First-principles data

spinel MgO4Rh2, V_O (q = 0), O-rich / r²SCAN / defect formation energy 3.47 eV